Computed values

[r²SCAN+U] sodium vanadium oxide (NaV2O4) (space group C2/c) (remark: the magnetic order is undecided): site magnetic moment (max.) = 1.17 Bohr magnetons, saturation magnetization = 0.42 T, E(lowest non-FM order) − E(FM) = 0.0 meV per magnetic atom
[r²SCAN] titanium iron antimonide (Ti4FeSb2) (space group I4/mcm): site magnetic moment (max.) = 1.75 Bohr magnetons, saturation magnetization = 0.00 T, abs((N_↑ − N_↓)/(N_↑ + N_↓)) at E_F = 0.00 %, E(lowest non-FM order) − E(FM) = -31 meV per magnetic atom
[r²SCAN] Zn2CrN3 (space group Cmc21): site magnetic moment (max.) = 0.94 Bohr magnetons, saturation magnetization = 0.17 T, abs((N_↑ − N_↓)/(N_↑ + N_↓)) at E_F = 100 %, E(lowest non-FM order) − E(FM) = 17 meV per magnetic atom
[r²SCAN] ThCr2Si2-type Ni2KSe2: site magnetic moment (max.) = 0.97 Bohr magnetons, saturation magnetization = 0.28 T, abs((N_↑ − N_↓)/(N_↑ + N_↓)) at E_F = 32 %, E(lowest non-FM order) − E(FM) = 5 meV per magnetic atom